formula & system & functional & remark & result \\
\hline
bilayer van der Waals heterostructure of SnSe$_2$ on GaSe in the antiparallel AbbA AcB configuration & sites lettered from the bottom, anions in capitals, strained to a common lattice & DFT-LDA & not checked against measurements & energy relative to AbbA BaC stacking 67.26 meV per unit cell; interlayer spacing between the facing atomic planes 3.747 Å; electrostatic potential step (vacuum above minus below) -56.4 mV \\
antiparallel bilayer of CdI2-type PbCl2 on InSe in AbbA CbA stacking & sites lettered from the bottom, anions in capitals, strained to a common lattice & rev-vdW-DF2 & not checked against measurements; sensitive to the choice of valence shells & energy relative to AbbA BaC stacking -0.83 meV per unit cell; interlayer spacing between the facing atomic planes 2.915 Å \\
an antiparallel bilayer of CdI2-type CaCl2 on InSe in AbbA AcB stacking & sites lettered from the bottom, anions in capitals, strained to a common lattice & r2SCAN+rVV10 & not checked against measurements & energy relative to AbbA BaC stacking 72.20 meV per unit cell; interlayer spacing between the facing atomic planes 3.821 Å; electrostatic potential step (vacuum above minus below) 49.4 mV \\
an antiparallel bilayer of SnS2 on GaSe midway between AbbA BaC and AbbA CbA stacking & sites lettered from the bottom, anions in capitals, strained to a common lattice & optB86b-vdW & not checked against measurements; sensitive to the choice of valence shells & energy relative to AbbA BaC stacking 14.97 meV per unit cell; interlayer spacing between the facing atomic planes 3.195 Å \\
bilayer van der Waals heterostructure of SnS$_2$ on GaS in the antiparallel AbbA AcB configuration & sites lettered from the bottom, anions in capitals, strained to a common lattice & HSE06-D3(BJ) on r2SCAN+rVV10 geometries & not checked against measurements; sensitive to the layer spacing, which this method didn't relax & energy relative to AbbA BaC stacking 96.46 meV per unit cell \\
an antiparallel bilayer of PtSe2 on GaSe in AbbA AcB stacking & sites lettered from the bottom, anions in capitals, strained to a common lattice & r2SCAN+rVV10 & not checked against measurements & energy relative to AbbA BaC stacking 75.21 meV per unit cell; interlayer spacing between the facing atomic planes 3.877 Å; electrostatic potential step (vacuum above minus below) -74.9 mV \\
antiparallel bilayer of CdBr2 on InSe midway between AbbA BaC and AbbA CbA stacking & sites lettered from the bottom, anions in capitals, strained to a common lattice & HSE06-D3(BJ) on r2SCAN+rVV10 geometries & not checked against measurements; sensitive to the layer spacing, which this method didn't relax & energy relative to AbbA BaC stacking 19.42 meV per unit cell \\
an antiparallel bilayer of PtS2 on GaS in AbbA CbA stacking & sites lettered from the bottom, anions in capitals, strained to a common lattice & rev-vdW-DF2 & not checked against measurements; sensitive to the choice of valence shells & energy relative to AbbA BaC stacking -9.32 meV per unit cell; interlayer spacing between the facing atomic planes 2.909 Å \\
an antiparallel bilayer of HfSe2 on GaSe in AbbA AcB stacking & sites lettered from the bottom, anions in capitals, strained to a common lattice & DFT-LDA & not checked against measurements & energy relative to AbbA BaC stacking 50.64 meV per unit cell; interlayer spacing between the facing atomic planes 3.649 Å; electrostatic potential step (vacuum above minus below) -158.1 mV \\
antiparallel bilayer of ZrS2 on GaSe midway between AbbA BaC and AbbA CbA stacking & sites lettered from the bottom, anions in capitals, strained to a common lattice & r2SCAN+rVV10 & not checked against measurements & energy relative to AbbA BaC stacking 7.69 meV per unit cell; interlayer spacing between the facing atomic planes 3.270 Å; electrostatic potential step (vacuum above minus below) -69.0 mV \\